At the HSE06 level, K<sub>2</sub>NaP (P6<sub>3</sub>/mmc) shows an E<sub>form</sub> of -0.3 eV atom⁻¹.
At the PET-OMat-S (machine-learned potential) level, orthorhombic Nb-W-Cu-Rh compound NbWCu2Rh2 (Imm2) shows an E<sub>form</sub> of 0.0 eV atom⁻¹.
According to r2SCAN, Y<sub>5</sub>CSe<sub>4</sub> (I4/m) has an E<sub>form</sub> of -1.8 eV atom⁻¹.
At the HSE06+D3(BJ) level, NbW<sub>3</sub>S<sub>3</sub>Se<sub>5</sub> (P3m1) (remark: doubtful: it includes the strain energy of another functional's geometry) shows an E<sub>form</sub> of -0.8 eV atom⁻¹.
According to PBEsol, YCuZnGa<sub>2</sub> (I4mm) has an E<sub>form</sub> of -0.5 eV atom⁻¹.
According to rev-vdW-DF2, ordered GaSe<sub>0.25</sub>S<sub>0.75</sub> (C2/m) (C2/m order with 50% unlike pairs) has an E<sub>form</sub> of -0.7 eV atom⁻¹.
At the PBEsol level, Cu<sub>2</sub>Nb<sub>2</sub>O<sub>7</sub> (C2/m) shows an E<sub>form</sub> of -1.8 eV atom⁻¹.
At the r2SCAN level, Sc2FeGa4Sn2 (I4/mmm) shows an E<sub>form</sub> of -0.4 eV atom⁻¹.
According to mBEEF, SnMnS3 (P21/m) (remark: doubtful: it includes the strain energy of another functional's geometry) has an E<sub>form</sub> of -0.4 eV atom⁻¹.
According to r2SCAN, SrCd<sub>2</sub>F<sub>6</sub> (C2/m) has an E<sub>form</sub> of -3.0 eV atom⁻¹.
At the vdW-DF-C09 level, ordered TiS<sub>0.8</sub>Se<sub>1.2</sub> (C2/m) (C2/m order with 53% unlike pairs) (remark: doubtful: it includes the strain energy of another functional's geometry) shows an E<sub>form</sub> of -1.4 eV atom⁻¹.
At the r2SCAN level, AlPd<sub>3</sub> (Pm-3m) shows an E<sub>form</sub> of -0.6 eV atom⁻¹.
According to WC, HfGeO4 (Cmmm) has an E<sub>form</sub> of -2.6 eV atom⁻¹.
According to r²SCAN+D3(BJ), Ga<sub>2</sub>Se<sub>3</sub>S<sub>2</sub> (Cm) has an E<sub>form</sub> of -0.4 eV atom⁻¹.
According to SCAN, Ti4SnS10 (C2/m) (remark: doubtful: it includes the strain energy of another functional's geometry) has an E<sub>form</sub> of -1.3 eV atom⁻¹.
At the PET-OMat-S (machine-learned potential) level, ordered ZrHf<sub>1.25</sub>Ti<sub>0.75</sub>V (I4mm) shows an E<sub>form</sub> of 0.1 eV atom⁻¹.
According to r2SCAN, Ge7Si2C3 (Cm) has an E<sub>form</sub> of 0.4 eV atom⁻¹.
According to rMS-RPBEl, Ta<sub>4</sub>SnC<sub>2</sub>Se (P-6m2) has an E<sub>form</sub> of -0.4 eV atom⁻¹.
At the WC level, RbCuC<sub>2</sub> (P4<sub>2</sub>/mmc) (remark: doubtful: it includes the strain energy of another functional's geometry) shows an E<sub>form</sub> of 0.3 eV atom⁻¹.
According to PBEsol, CaMgAg<sub>2</sub>Al<sub>2</sub> (P-3m1) has an E<sub>form</sub> of -0.2 eV atom⁻¹.
According to r2SCAN, Ni<sub>4</sub>CoAl<sub>5</sub> (P4/mmm) has an E<sub>form</sub> of -0.6 eV atom⁻¹.
At the AM05 level, B<sub>2</sub>Al<sub>2</sub>NP<sub>3</sub> (P3m1) (remark: doubtful: it includes the strain energy of another functional's geometry) shows an E<sub>form</sub> of -0.5 eV atom⁻¹.
At the HSE06 level, Sr<sub>3</sub>ZrTi<sub>2</sub>O<sub>9</sub> (P-3m1) (remark: doubtful: it includes the strain energy of another functional's geometry) shows an E<sub>form</sub> of -3.4 eV atom⁻¹.
According to PBEsol, La3Zn2Ga2 (C2/m) has an E<sub>form</sub> of -0.5 eV atom⁻¹.
At the HSE06 level, SrCaIr<sub>3</sub>Rh (R-3m) (remark: doubtful: it includes the strain energy of another functional's geometry) shows an E<sub>form</sub> of -0.4 eV atom⁻¹.
According to PBEsol+D3, ordered Mg<sub>2</sub>SeI<sub>1.5</sub>Br<sub>0.5</sub> (Cm) has an E<sub>form</sub> of -1.6 eV atom⁻¹.
According to rev-vdW-DF2, ordered Ba<sub>0.5</sub>Sr<sub>0.5</sub>Bi<sub>2</sub>O<sub>4</sub> (Cm) has an E<sub>form</sub> of -1.9 eV atom⁻¹.
At the r2SCAN level, Na<sub>2</sub>HgGeS<sub>4</sub> (I-42m) shows an E<sub>form</sub> of -0.8 eV atom⁻¹.
At the BEEF-vdW level, C<sub>5</sub>H<sub>3</sub>Br<sub>2</sub>N (Fmm2) shows an E<sub>form</sub> of 0.0 eV atom⁻¹.
According to optB86b-vdW, CrRh4NiGa2 (P4/mmm) (remark: doubtful: it includes the strain energy of another functional's geometry) has an E<sub>form</sub> of -0.3 eV atom⁻¹.
At the AM05 level, Zr2Ti2IrCu (P4/mmm) (remark: doubtful: it includes the strain energy of another functional's geometry) shows an E<sub>form</sub> of -0.4 eV atom⁻¹.
According to PBEsol, MoPd (Pmma) has an E<sub>form</sub> of 0.0 eV atom⁻¹.